Simulation summary

r2SCAN+rVV10 run on NbPd2Te3 in P2_1/m, no. 11 finished: modulus of rigidity (G) = 20 GPa, Young's modulus (Y) = 50 GPa
r²SCAN run on Ga2GeTe in I-42d, no. 122 finished: modulus of rigidity (G) = 33 GPa, Young's modulus (Y) = 83 GPa
r2SCAN+rVV10 run on Cu2SiTeS2 in Imm2, no. 44 finished: modulus of rigidity (G) = 35 GPa, Young's modulus (Y) = 92 GPa
r²SCAN run on CuAu-ordered Ga2AsP in P-4m2 finished: modulus of rigidity (G) = 53 GPa, Young's modulus (Y) = 130 GPa
r²SCAN run on Zr15ReO32 in P1, no. 1 finished: modulus of rigidity (G) = 110 GPa, Young's modulus (Y) = 284 GPa
PBEsol run on YNiAl2 in Cmcm, no. 63 finished: modulus of rigidity (G) = 61 GPa, Young's modulus (Y) = 151 GPa
r2SCAN+rVV10 run on SrPd5 in P6/mmm, no. 191 finished: modulus of rigidity (G) = 53 GPa, Young's modulus (Y) = 140 GPa
r²SCAN run on Li3Fe2CrO6 in C2/m, no. 12 finished: modulus of rigidity (G) = 80 GPa, Young's modulus (Y) = 201 GPa